We ran HSE06-D3(BJ)//r2SCAN+rVV10 on the etch step (*O)Si(OH)3 + HCOOH(g) → *OH + Si(OCHO)(OH)3(g) (HCOOH breaking the last Si-O back bond; once the site has reacted with 2 H2O) on single-silanol-terminated (101) surface of α-cristobalite SiO₂ with a hydroxyl density of 4.9 nm⁻² (in-plane cell area of 1.63 nm²) and found that its calculated thin-slab bandgap (before the etch step, surface states included) is 7.71 eV, its slab valence band maximum (VBM) including surface states, relative to vacuum, before reaction is -9.18 eV, its position of the slab's lowest empty level prior to reaction, with the vacuum level set to zero is -1.47 eV, its calculated E_gap (thin slab, incl. surface states, TS) is 7.24 eV, its calculated electronic band gap of the thin slab model at the end of the step, including surface states, with any evolved gas removed is 7.45 eV and its vacuum-aligned highest occupied level of the product slab, free of gaseous products is -8.79 eV.

We ran HSE06-D3(BJ)//r2SCAN+rVV10 on the etch step *Si + *NH2 + HF(g) → *Si-F + NH3(g) (HF turning NH2 into NH3; once the site has reacted with 2 HF) on uncovered (0001) surface of beta-phase Si₃N₄ (in-plane cell area of 1.50 nm²) (remark: the surface is metastable, as it has a lower form) and found that its calculated thin-slab bandgap (before the etch step, surface states included) is 3.45 eV, its slab valence band maximum (VBM) including surface states, relative to vacuum, before reaction is -6.68 eV and its position of the slab's lowest empty level prior to reaction, with the vacuum level set to zero is -3.22 eV.

When the etch step (*Si)(*SiF)2SiF + H2O(g) → (*Si)(*SiF)SiF(OH) + *SiHF (H2O breaking the Si-Si chain bond) on Si(110) with a monolayer of F (one on each outermost Si atom) (in-plane cell area of 1.25 nm²) is calculated with r2SCAN+rVV10 (remark: its k-points omit Γ, so the gap may be too wide), the calculated thin-slab bandgap (before the etch step, surface states included) is 2.00 eV, the calculated E_gap (thin slab, incl. surface states, TS) is 1.79 eV and the calculated band gap of the thin slab with adsorbed products, including surface states is 2.00 eV.